Computed values

Calculations on a W(Hf)-H(i) pair in HfZrO4 in Pc (net magnetization 0 μB (q = +3), 1 μB (q = +2)) with HISS (remark: the pair isn't bound at some charges) yield a generalised configuration coordinate offset ΔQ between the +3 and +2 charge states of 2.06 amu^½ Å and a maximum atomic displacement between charge states +3 and +2 of 0.15 angstrom.
Calculations on an ordered monolayer of the sulfonic acid C10H5F17O3S (R-SO3H → RSO3* + H*, R = 1H,1H,2H,2H-perfluorodecyl, H* on a surface anion) on α-Al2O3 (surface orientation (1-102), no adsorbates) (2.05 molecules/nm², 1 per cell) with rev-vdW-DF2 (remark: not checked against measurements) yield a ΔE_rxn per molecule (vs uncoated surface + gas, negative if favourable) of -4.02 eV and a grafting energy per unit area from the vapour onto the ungrafted surface (negative = favourable) of -8.3 eV/nm².
Calculations on Si(111), with one F on each top Si atom, after adsorbing 5.2 F per nm² (1.15 nm² cell) with r²SCAN+rVV10 (remark: a rebuilt layer, which a real surface needn't reach) yield a mean Bader charge before modification of surface Si bonded to 1 F of the added atoms of 0.58 e, a mean Bader charge of surface Si bonded to 1 added F, after modification of 1.34 e, an initial mean bond distance to back-bonded Si neighbours, intact bonds, for surface Si that takes up 1 added F of 2.346 angstrom and a dbb(Si–Si), mean over intact back bonds, after modification, surface Si bonded to 1 added F of 2.365 angstrom.
Calculations on an O atom (bonded to 3 In and 1 Ga; 3.71 Å from the defect) at an O vacancy with one H 3.9 Å away (charge -1; as H on metal; the missing O was bonded to 1 In and 2 Ga; the metals nearest to the vacant site are In at 1.4 Å, Ga at 1.7 Å, Zn at 2.2 Å, Ga at 2.8 Å and Zn at 3.6 Å) in In-Ga-Zn oxide (amorphous, 1:2:1 metal atomic ratio) with HSE06 on r²SCAN geometries (remark: such values missed their lab check; a learned potential made the glass; metals trap two of the electrons, and in HSE06 such forms are almost never as stable as charge +1; the sign means little, as η is near 1) yield an electric quadrupole coupling constant C_Q of the O-17 nucleus of 2.35 MHz.
Calculations on the P-for-Si substitution at the CoSi2(111)/3C-SiC(111) coincidence-lattice interface with Si/Si terminations (interfacial solute density of one atom per 1.10 nm², 9:13 surface cells in coincidence at 13.9°, SiC side strained by 1.5% and 1.5%) with RPBE (remark: the same calculation in r2SCAN missed its lab check; an idealized interface, with no sites tried inside the SiC) yield a solute-induced change in the work of separation per solute atom in the Rice-Wang model, solute on the CoSi2 side after fracture (negative = embrittling) of -0.27 eV.
Calculations on interstitial O at the interface between SiO2 and Si0.5Ge0.5(001) strained to the Si lattice (0.9 Å from interface 2 inside Si0.5Ge0.5, charge-dependent bonding: 2 Si at 0, 2 Si at -2) with HSE (remark: one site in one model; shallow levels aren't counted; the defect moves or rebonds away from this site) yield a stable charge from the valence band maximum to the conduction band minimum of Si0.5Ge0.5 of 0.00 e.
With HSE06 on r²SCAN geometries, we obtain for Mg on Ga's site at the As core of the Frank partial of vacancy type in GaAs in F-43m (1/3⟨111⟩ partial dislocation, line along ⟨110⟩, fault in the (111) plane, core configuration of lowest energy found, periodic images of the defect 16.0 Å apart along the line) (remark: the same calculation in r2SCAN missed its lab check in Si; includes the potential of a charged line, which depends on the cell) an Eb to the dislocation (Eb > 0 attractive), EF − E_VBM = 0.26 eV of 1.68 eV and an Eb to the dislocation (Eb > 0 attractive), EF − E_VBM = 1.22 eV of 0.88 eV.
Calculations on a Si vacancy with added H near the interface of HfO2/SiO2 on Si(001) (distance from interface 1 3.0 Å, within Si, upper (001) face adjoining SiO2) with HISS (remark: one site in one model; a nearby site is lower; a lower state of another sort isn't counted; not checked against measurements) yield a hydrogen binding energy (positive when bound, relative to the free atom) for a charge-conserving reaction at q = +1 of 3.41 eV, a hydrogen binding energy (positive when bound, relative to the free atom) for a charge-conserving reaction at q = 0 of 3.57 eV, a hydrogen binding energy (positive when bound, relative to the free atom) for a charge-conserving reaction at q = -1 of 3.19 eV, a binding energy relative to an isolated H atom with the Fermi level at the Si valence band maximum (positive = bound) of 3.41 eV, a BE relative to gas-phase atomic H (EF = (EC + EV)/2 of Si, positive = favorable binding) of 3.57 eV and a H binding energy with respect to the isolated atom, Fermi energy at the conduction-band edge of Si (positive if binding is favourable) of 3.19 eV.
Calculations on antipolar orthorhombic (Pbca) HfO2 co-doped with 3.12 cat.% Sr and 6.25 cat.% Nb (zero stress, one Hf29Nb2SrO64 special quasirandom structure (SQS)) with r²SCAN (remark: not checked against measurements) yield a theoretical electronic band gap (counting any defect levels) of 3.45 eV.
With HISS + transition-state theory with r²SCAN prefactors, we obtain for H interstitial in amorphous In-Sn-Zn-O (In:Sn:Zn = 4:1:1) (mean across sites) (remark: a learned potential made the glass; not checked against measurements; leaves out hops that are too fast for the theory, which lowers the mean) a log10 proton hopping rate [s⁻¹], lowest-Ea jump to a neighboring O, charge +1, 400 °C of 8.7.
Calculations on wurtzite ZnS containing 4.17 at.% cadmium relative to total cations (zero stress, one Zn46Cd2S48 special quasirandom structure (SQS), single-domain) with HSE (remark: not checked against measurements) yield a piezoelectric stress coefficient e33 of 0.17 C/m², a piezoelectric stress coefficient e31 of -0.14 C/m², a piezoelectric stress coefficient e15 of -0.10 C/m² and a piezoelectric stress constant e31,f of a clamped thin film of -0.19 C/m².
With harmonic transition-state theory on rev-vdW-DF2, we obtain for SiH3CH3_ad → CH3_ad + SiH3_ad on I-precovered Mo3Si(110) (Si-term., 5.9 I_ad/nm²) (surface cell area 1.35 nm²) (remark: this method missed its lab check on clean surfaces' barriers; the layer rearranges into a higher form than its reference, and a lower one may exist) a log10 of the forward rate coefficient in s⁻¹ at 200 °C of -6.4, a log10 of the forward rate coefficient in s⁻¹ at 300 °C of -3.7, a log10 of the forward rate coefficient in s⁻¹ at 400 °C of -1.8 and a log₁₀ of the reaction probability per gas-surface collision at 300 °C, without blocking by the layer of -16.7.